L21 Co2NbAl (element: Co, temperature: 1400, vacancies: 2) was studied in PET-OMat, by classical dynamics (remark: an upper limit), where its log₁₀ of the cobalt self-diffusion coefficient (or its upper limit) from molecular dynamics with a universal machine-learning potential at 1400 K with 2% of Co sites vacant equals -8.38 cm²/s.